Computed values

K2BrCl (P4/mmm) by hybrid DFT (HSE06) (remark: doubtful: it includes the strain energy of another functional's geometry) => enthalpy of mixing ΔH_mix from the Fm-3m end members KCl and KBr 9.526 meV/atom